DFT results

Crystal	Symmetry	Case	Method	Result
Sc3Zn2Ga	P-3m1	point defect Zr_Sc (8-fold site), 1 in 18	r2SCAN+D3(BJ)	substitution energy E_sub 0.27 eV
SnF3	Fm-3m	-	PET-MAD-S 1.6 (machine-learned potential)	volume per atom 20.9 Å3/atom
CdZrF6 (001) surface	Fm-3m	4.2 Å film	PBEsol	electron affinity χ 4.66 eV
orthorhombic perovskite CaVO3	-	point defect Na_Ca, 1 in 8	PBEsol+DMFT	highest long-lived on-site d-electron moment in the paramagnetic (PM) phase 0.353 Bohr magnetons; largest instantaneous d-shell magnetic moment 1.557 Bohr magnetons